{"compound": "P-4m2 AlGaAs2(100) [zincblende (110)] on Ama2 Sr2SnS4(010)", "method": "r2SCAN+rVV10", "work of separation [J/m²]": 0.90, "shortest distance across [Å]": 2.37, "interface dipole [eV]": 2.24}